First-principles data

Formula, Case, Method, Remark, Result
"initially bare bixbyite Y2O3(111), after replacing 4.6 O per nm² by S", 1.94 nm² cell, r2SCAN+rVV10, "a rebuilt layer, which a real surface needn't reach", "q_S from Bader charge analysis, averaged over added S with 3 Y in the first coordination shell -1.37 e; d_S-Y (avg.), added S bound to 3 Y 2.681 Å"
"GaN(101̄0) passivated by one NH₂ on each outermost Ga and one H on each outermost N, with 6.1 HF per nm² adsorbed", "periodic surface cell, 0.99 nm² in area", r2SCAN+rVV10, -, "q_F from Bader charge analysis, averaged over added F with 1 Ga in the first coordination shell -0.78 e; d_F-Ga (avg.), added F bound to 1 Ga 1.837 Å"
"initially bare α-Al2O3(1-102), after adsorbing 6.6 HF per nm²", 1.22 nm² cell, r2SCAN+rVV10, -, "q_H from Bader charge analysis, averaged over added H with 1 O in the first coordination shell 0.66 e; d_H-O (avg.), added H bound to 1 O 0.985 Å"